Computed values

Calculations on an O atom (bonded to 1 In and 2 Ga at 1.78 to 2.11 Å) in amorphous In-Ga-O with In:Ga = 1:1 (melt-quench model no. 3, without defects) with LAK on r2SCAN geometries (remark: such values missed their lab check; a learned potential made the glass) yield a ¹⁷O quadrupole coupling constant (C_Q) of 3.59 MHz. Calculations on an O atom (bonded to 4 Zn; to 1 In and 3 Zn without the defect; 3.54 Å from the defect) at an O vacancy (charge 0; the missing O was bonded to 4 Zn; nearest metals Zn at 1.5 Å, Zn at 1.8 Å, Zn at 1.9 Å, Zn at 3.2 Å and Zn at 3.3 Å) in amorphous mixed oxide of indium, gallium and zinc in the atomic proportions 1:1:4 with HSE06 on r2SCAN geometries (remark: such values missed their lab check; a learned potential made the glass) yield a ¹⁷O quadrupole coupling constant (C_Q) of -1.49 MHz. With r²SCAN, we obtain for an O atom (bonded to 2 In and 1 Ga; 2.60 Å from the defect) at interstitial H (charge -1; as H on metal; nearest metals Zn at 1.7 Å, In at 1.8 Å, Ga at 2.8 Å, In at 3.2 Å and Zn at 3.2 Å) in amorphous mixed oxide of indium, gallium and zinc in the atomic proportions 1:3:2 (remark: such values missed their lab check; a learned potential made the glass; the structure isn't a minimum in HSE06; usually not the lowest form at this charge) a ¹⁷O quadrupole coupling constant (C_Q) of 4.25 MHz and a η (EFG) of 0.40. Calculations on an O atom (bonded to 1 In, 1 Ga and 1 Zn; 2.81 Å from the defect) at an O vacancy holding one H (charge +1; as H on metal; the missing O was bonded to 2 In and 1 Zn; nearest metals In at 2.1 Å, In at 2.1 Å, Zn at 2.7 Å, Zn at 3.6 Å and Zn at 3.6 Å) in amorphous InGaZnO4 of low density (5.53 g/cm³) with r²SCAN (remark: such values missed their lab check; a learned potential made the glass) yield a ¹⁷O quadrupole coupling constant (C_Q) of 5.32 MHz and a η (EFG) of 0.47. With LAK on r2SCAN geometries, we obtain for an O atom (bonded to 4 In; 3.28 Å from the defect) at an O vacancy holding two H (charge 0; as two H on metals; the missing O was bonded to 4 In; nearest metals In at 2.1 Å, In at 2.4 Å, In at 2.7 Å, In at 2.8 Å and In at 3.5 Å) in non-crystalline In2O3 (remark: such values missed their lab check; a learned potential made the glass; includes a lasting rearrangement of the glass) a ¹⁷O quadrupole coupling constant (C_Q) of -2.02 MHz. Calculations on an O atom (bonded to 2 Ga and 2 Zn; 2.91 Å from the defect) at an O vacancy holding two H (charge +2; as one H on metal and a hydroxyl; the missing O was bonded to 3 In and 1 Ga; nearest metals Ga at 1.8 Å, In at 2.3 Å, In at 2.5 Å, In at 2.5 Å and Ga at 3.6 Å) in amorphous mixed oxide of indium, gallium and zinc in the atomic proportions 2:1:2 with HSE06 on r2SCAN geometries (remark: such values missed their lab check; a learned potential made the glass) yield a ¹⁷O quadrupole coupling constant (C_Q) of 4.33 MHz. Calculations on an O atom (bonded to 1 In and 3 Zn; 3.05 Å from the defect) (the lower in coupling of 2 such) at an O vacancy (charge 0; the missing O was bonded to 1 In and 3 Zn; nearest metals Zn at 1.4 Å, Zn at 1.8 Å, In at 2.0 Å, Zn at 2.5 Å and Zn at 3.1 Å) in amorphous In-Zn-O with In:Zn = 1:3 with HSE06 on r2SCAN geometries (remark: such values missed their lab check; a learned potential made the glass; the structure isn't a minimum in HSE06) yield a ¹⁷O quadrupole coupling constant (C_Q) of -1.97 MHz. With LAK on r2SCAN geometries, we obtain for an O atom (bonded to 1 Ga and 2 Zn; 3.16 Å from the defect) at an O vacancy (charge +2; the missing O was bonded to 1 In and 2 Zn; nearest metals In at 2.3 Å, Zn at 2.6 Å, Zn at 2.9 Å, Zn at 2.9 Å and Zn at 3.1 Å) in amorphous mixed oxide of indium, gallium and zinc in the atomic proportions 1:3:6 (remark: such values missed their lab check; a learned potential made the glass) a ¹⁷O quadrupole coupling constant (C_Q) of 5.86 MHz.